First-principles data

[r2SCAN ΔSCF on r2SCAN+rVV10 geometries] hydroxylated monoclinic HfO2 (-111) facet with 2.3 terminal OH and 2.3 μ-OH groups per nm², Hf atom (in HHfI2O; bonded to O and 2 I, and to 3 O of the surface) of the adsorbed product of the step O-HfI3* + H2O → O-HfI2(OH)* + HI (earlier: HfI4 binds at O-H and loses I as HI), 0.76 nm⁻² coverage (remark: its lab check passed, but had no case like this; the product may have lower forms; less sure for a transition metal in a compound): Hf 4f7/2 BE shift from the substrate signal = 0.54 eV, initial-state part of BE(Hf 4f7/2) − BE(substrate Hf 4f7/2) = 0.63 eV, final-state (screening) contribution to the Hf 4f7/2 binding energy shift from the substrate line = -0.09 eV